Simulation summary

We ran hybrid DFT (HSE06) on rubidium lithium zinc fluoride (RbLiZnF6) (P312, no. 149) (with the lattice vectors of RbLiHgF6) (remark: doubtful: a missing or small moment may come from starting with too little spin, or none) and found that its electronic DOS in a window of about ±0.2 eV centered on the Fermi energy is 0.961 states/eV per atom.
When AlSiO3 (P-31m, no. 162) is calculated with DFT (r2SCAN), the formation energy from the elements is -2.94 eV/atom.
We ran rev-vdW-DF2 on boron monoselenide (BSe) (R-3m, no. 166) ((0001) plane strained biaxially by -0.8%) (remark: doubtful: the cell may not be fully relaxed) and found that its volume is 16.1 A^3/atom.
When Au2HgGeTe4 (I-42m, no. 121) is calculated with DFT-PBEsol, the C33 is 60.08 GPa, the C44 is 22.32 GPa, the Poisson's ratio (Hill) is 0.374, the speed of sound (longitudinal, polycrystalline) is 3.027 km/s, the S-wave velocity of the polycrystalline material is 1.357 km/s and the θD from the mean sound velocity is 145.1 K.
We ran DFT-PBEsol on TaNbSi2P2 (P4mm, no. 99) and found that its unit-cell parameter a is 3.398 Å, its c is 7.703 Å, its ρ_calc is 7.317 g/cm3 and its avg. NN distance rNN is 2.535 Å.
When sodium indium gallium chloride (NaIn2GaCl4) (P2/m, no. 10) is calculated with evGW0@PBEsol, the calculated Eg (direct) is 2.407 eV.
When barium indium antimonide (BaInSb) (P3m1, no. 156) is calculated with DFT (LDA) (remark: doubtful), the conduction-band effective mass is 0.28 m_0.
We ran PET-MAD-S 1.6+D3(BJ) (machine-learned potential) on InGaSTe (P-3m1, no. 164) and found that its C44 is 11.71 GPa and its Poisson's ratio (Hill) is 0.256.